First-principles data

## CCr2Zn in P63/mmc, #194, neutral C monovacancy (V_C), 32-atom cell, from the pure elements
DFT-PBEsol results
remark: doubtful
E_form: 1.02 eV

## Al6Co2RhRu3 in Cmmm, #65
PET-OMat-S (machine-learned potential) results
average volume per atom: 13.0 Å^3/atom

## ordered Hf0.4Zr0.2Ti0.4S2 in C2/m, #12, atomically thin sheet, 2 layers
rev-vdW-DF2 results
remark: doubtful
electron effective mass: 0.54 m0

## W2Mo2STe7 in P3m1
HISS results
theoretical widest gap in the density of states around E_F: 0.519 eV
theoretical energy gap between occupied and unoccupied states: 0.519 eV

## GeMn6N2Zn in P4/mmm, #123
DFT-PBEsol results
average DOS within approximately ±0.4 eV of the Fermi level: 0.783 states/eV per atom
spin polarization near the Fermi level: -14.52 %
largest local spin magnetic moment μ_spin: 1.357 μB

## columbium, (001)-oriented slab, about 14 Å thick, with Ta for the outermost Nb
DFT-HSE06 results
workfunction: 4.98 eV

## Ba2CaO6Ru in I4/m, #87
MN15-L results
remark: not the ground state
average DOS within approximately ±0.4 eV of the Fermi level: 0.320 states/eV per atom
spin polarization near the Fermi level: 99.46 %
largest local spin magnetic moment μ_spin: 1.560 μB

## Zr2TiAl3 in P63/mmc
DFT-PBEsol results
average volume per atom: 18.0 Å^3/atom